Computed values

Within DFT-PBEsol, Cu4TiTe3S (Cm, No. 8) (remark: doubtful) is found to have a direction-averaged optical dielectric constant of 13.10 and a zero-frequency electronic refractive index (directional average) of 3.620.